Computed values

At the RPBE at r2SCAN's lattice level, a Si–Y defect pair (Si_Hf–Y_Hf) in zircon-type hafnium silicate (charge -1, Cs symmetry, local vibrational mode: the only one, mostly of atoms other than the defect's Si, in a phonon gap) (remark: its lab check passed, but had no case like this) shows a harmonic mode frequency ω (96-site supercell, Brillouin zone sampled at one point) of 708 cm^-1.

According to rev-vdW-DF2, CH3CH2OH on the TMM-covered Ru(0001) surface (2.9 TMM nm⁻²) (1.02 nm² cell, tmm: trimethylenemethane) (remark: this method missed its lab check on clean surfaces; it binds differently on the clean surface) has a change in adsorption energy relative to the clean surface (positive = weaker binding) of 0.52 eV.

At the r2SCAN+rVV10 level, a 4-atom tin nucleus on the surface of monolayer MoSe2 (lowest heaped or upright form) (remark: the heaped form may be barely stable, or a saddle) shows a minimum Sn-Sn interatomic distance in the cluster of 2.70 Å, a shortest distance to a surface Se atom of 2.68 Å, a cluster charge by Bader (QTAIM) partitioning of 0.47 e, a sum of the Hirshfeld spin moments of the cluster atoms of 0.0 Bohr magnetons and a cluster adhesion energy referenced to the unrelaxed gas-phase cluster in its supported shape (positive means bound) of 1.52 eV.

At the r2SCAN on HSE06 geometries level, a Sc–Ta defect pair (Sc_Hf–Ta_Hf) in HZO (HfZrO4) (Pc) (polar orthorhombic phase, Hf and Zr in alternate (001) planes, charge +1, spin 1/2, about C1 symmetry, nucleus: Zr with 7 O at 2.02 to 2.27 Å, 2.27 Å from the atom with the most spin) (remark: the isotropic part lacks core polarization; in a test radical the isotropic part was over 25% off the all-electron value) shows a Zr-91 spin-dipolar hyperfine constant A_dip (A∥ = A_iso + 2A_dip) of 0.43 MHz.

At the harmonic transition-state theory on RPBE//rev-vdW-DF2 level, the reaction CH3O* → CH3* + O* on Rh(100) shows a log₁₀ of the forward rate constant kf (s⁻¹) at 200 °C of -2.6, a log₁₀ of the forward rate constant kf (s⁻¹) at 300 °C of 0.2, a log₁₀ of the forward rate constant kf (s⁻¹) at 400 °C of 2.2 and a log10 of the reverse rate coefficient in s⁻¹ per surface site at 300 °C, for unit coverages of the reacting species of -1.0.

At the HSE06 on r2SCAN+rVV10 geometries level, Si on the Hf sublattice at the 180° domain boundary on (010) in polar orthorhombic HfO2 (Pca2_1, No. 29) (with the tetragonal pattern reversed and the polar layers in register, which is locally Pbca, at -2% biaxial strain across the polar axis, charge 0, defect at (0, 0, 0) of the non-polar parent's cell, one defect per 52 Å² of wall, wall moving with oxygen crossing the cation plane) (remark: not checked against measurements) shows a pristine-wall migration barrier for the same area of wall of 0.831 eV.

At the r2SCAN ΔSCF on r2SCAN+rVV10 geometries level, an O atom (bonded to Ru; one of 2 alike) of intact adsorbed RuO4 on chlorine-passivated Si0.5Ge0.5(100)-2×1 surface (one Cl on each dimer atom) (coverage 0.82 per nm²) (remark: its lab check passed, but had no case like this; one random arrangement of the alloy; at best metastable, as a reacted form is lower; a bond of the surface opens; less sure, as electrons probably drifted into a level that the hole pulls down) shows a binding energy Eb of the oxygen 1s level with respect to the vacuum level of the surface without adsorbates (calibrated to one measured line) of 536.03 eV.

According to r2SCAN+rVV10, the reaction Si-O + H2 → Si-H + H-O of one molecule with one Si-O bond in reduced-density amorphous SiO2 (at one 1.64 Å bond picked for a low product, with the attacked Si bonded to 4 O, and the leaving O to 2 Si at an angle of 134° to the bond) (remark: this method missed its lab check on reaction energies; the glass is a bond-switching model) has a ΔrG at 25 °C and gas partial pressures of 1 bar each of 0.97 eV, a ΔrG at 400 °C and gas partial pressures of 1 bar each of 1.43 eV and a ΔrG at 900 °C and gas partial pressures of 1 bar each of 2.04 eV.

At the r2SCAN-D4//ωB97X-D3(BJ) level, the protolysis of Ir(acac)(CO)2 by HBr in the gas phase, giving IrBr(CO)2 and Hacac (Hacac: acetylacetone (enol), acac: acetylacetonate) (remark: the same calculation in ωB97M-V missed its lab check on transition metals' reaction enthalpies) shows an enthalpy of reaction at 298 K of 68.8 kJ mol⁻¹.

According to LAK on r2SCAN geometries, a Ga atom (bonded to 4 O at 1.80 to 1.99 Å) in amorphous Ga-Zn-O with Ga:Zn = 2:1 (defect-free, quenched sample 4) (remark: such values missed their lab check; a learned potential made the glass) has a ⁷¹Ga quadrupolar coupling constant C_Q of 28.0 MHz.

According to harmonic transition-state theory on rev-vdW-DF2, the reaction N(CH3)2* → CH3NCH2* + H* on Si-terminated Mo3Si(110) precovered with 14.8 N per nm² (1.35 nm² cell) (remark: this method missed its lab check on clean surfaces' barriers; the surface itself rearranges; the layer rearranges into a lower form than its reference; the layer has a lower arrangement that the search missed; counts from the reactant's rearranged layer; may include a further rebuilding of the surface) has a log₁₀ of the forward rate constant kf (s⁻¹) at 200 °C of 1.6, a log₁₀ of the forward rate constant kf (s⁻¹) at 300 °C of 3.5 and a log₁₀ of the forward rate constant kf (s⁻¹) at 400 °C of 4.8.

According to LDA on r2SCAN+rVV10 geometries, a substrate-free HfO2 film with a thickness of 5 cation layers, cut parallel to the (111) plane of the polar Pca21 crystal (polar axis c, with 1 × (O²⁻ added on the positive face and O²⁻ taken off on the negative face) per 45 Å² cell) (remark: not checked against measurements; includes the effect of the field from its faces' net charge) has an energy change relative to the bare film per pair of surface charges added (negative = favorable) of -0.141 eV.

According to r2SCAN meta-GGA, an additional He atom in a-Ti35Si22N43 (mean over cells, without zero-point energy) (remark: not checked against measurements; for H in metallic glasses such barriers are mostly above the measured ones; a learned potential made the glass) has a solution energy plus diffusion barrier per atom, from He gas of 2.77 eV.

At the harmonic transition-state theory on rev-vdW-DF2 level, the reaction Co(iPr-dad)2* → Co(CH3CH(CH3)NCHCNCH(CH3)CH3)(iPr-dad)* + H* on Co/Si-terminated CoSi(100) precovered with 1.9 N(CH3)2 per nm² (1.56 nm² cell, iPr-dad: 1,4-diisopropyl-1,4-diazabutadiene) (remark: this method missed its lab check on clean surfaces' barriers; may be too fast, as any rise to the separated fragments isn't counted) shows a log₁₀ of the forward rate constant kf (s⁻¹) at 200 °C of 11.3, a log₁₀ of the forward rate constant kf (s⁻¹) at 300 °C of 12.1 and a log₁₀ of the forward rate constant kf (s⁻¹) at 400 °C of 12.7.

According to PW6B95-D3(BJ)//ωB97X-D3(BJ), a reaction intermediate of Ru(CH2CHCH2)2 + SiH2Cl2 → Ru(CH2CHCH2)2(SiH2Cl)Cl (oxidative addition, gas phase) (singlet, with both the old and the new bonds) (remark: not checked against measurements) has a 298 K enthalpy referenced to the isolated reactants of -141.7 kJ mol⁻¹.

According to r2SCAN meta-GGA, an In atom (neighbours O at 1.99, 2.06, 2.18, 2.29 and 2.61 Å; nearest metal In at 3.16 Å; 2.46 Å from the defect) at an O vacancy (charge +2; the missing O was bonded to 3 In; nearest metals In at 2.2 Å, In at 2.5 Å, In at 3.1 Å, Ga at 3.5 Å and In at 3.5 Å) in a-InGaZnO (In:Ga:Zn = 3:1:1) (remark: not checked against measurements; a learned potential made the glass; without the cell's charged background, about 0.2 eV higher per unit of positive charge; with the core hole its sign may differ) has an initial-state In 1s core-level shift (CLS) from the mean In binding energy in the defect-free film of 0.91 eV and a change in the atom's initial-state In 1s binding energy on introducing the defect of 0.94 eV.

According to HSE06 hybrid DFT, the in-layer B interstitial defect in free-standing ML 1T-PtSe2 (remark: such sites, shapes and spins missed their lab check) has a total spin moment, charge state +1 of 0.0 Bohr magnetons, a shortest B–Se bond length, charge state +1 of 2.06 Å, a B Bader charge, charge state +1 of 0.84 e, a total spin moment, charge state 0 of 1 Bohr magnetons, a shortest B–Pt bond length, charge state 0 of 2.05 Å and a B Bader charge, charge state 0 of 0.88 e.

According to rev-vdW-DF2, atomic Si adsorbed on Ru/Si-terminated CsCl-type RuSi(110) precovered with 6.2 C per nm² (0.97 nm² cell) (remark: the surface itself rearranges; may include a further rebuilding of the surface) has a shortest adsorbate-surface Si-Si bond length of 2.30 Å and a nearest surface Ru distance from adsorbate Si of 2.83 Å.

According to r2SCAN+rVV10, the band of the Ga-O stretch of O bonded to Ga and W (one mode per cell) at the reacting site after the step O-H* + WF6 → O-WF5* + HF on amorphous InGaZnO4 with 6.9 OH per nm² (1.2 nm² cell) (remark: not checked against measurements; one small patch, and a learned potential made the glass; the product may have lower forms; less sure, as it couples to atoms that were held) has an IR intensity per cell with the field normal to the surface of 7.2 km/mol.

At the DFT (PBEsol) level, BaTiO3 perovskite with 2 In on Ti sites and 1 oxygen vacancy per 8 f.u. (lowest arrangement found, stress-free, space group P1, pseudocubic axes a ≤ b ≤ c, single domain at 0 K and fixed strain) (remark: the same calculation in r2SCAN+rVV10 missed its lab check; the cell is polar, so this may be a frozen ferroelectric's response) shows a lowest principal static k-value of 27.4, an intermediate principal static dielectric constant of 33.9 and a largest eigenvalue of the static dielectric tensor of 34.7.

According to optB86b-vdW on r2SCAN geometries, Au diffusion via vacancies in vanadium nitride (VN) (P-6m2) (on N's site, paired with a vacancy of N) (remark: the same calculation in r2SCAN missed its lab check; an upper bound) has a Q at fixed vacancy concentration of 2.46 eV.

According to RPBE//rev-vdW-DF2, HI adsorbed on Mo(110) precovered with 1.1 PhMe per nm² (1.75 nm² cell) (remark: the same calculation in rev-vdW-DF2 missed its lab check on clean surfaces; an adsorbed state may be short-lived; the clean surface's cell may differ in width) has a change in adsorption energy relative to the clean surface (positive = weaker binding) of 0.11 eV.

According to HSE06 on r2SCAN+rVV10 geometries, monoclinic ZrO2:Se (P21/c, Se on 3.12% of anion sites) (stress-free, Zr32O62Se2 cell) (remark: not checked against measurements) has an energy of the highest filled state with respect to the polar Pca2_1 phase's, with the anions as the alignment reference of -0.64 eV and a conduction band minimum relative to that of the polar Pca21 phase (aligned at the anions) of -0.04 eV.

According to DFT (PBEsol), N on S's site next to a vacancy of S in 2H-MoS2 (P63/mmc) (2H polytype, at the measured lattice, charge -1, C3v symmetry, local vibrational mode: the highest of 2, 2-fold degenerate) has a mode frequency (harmonic) of 661 cm^-1.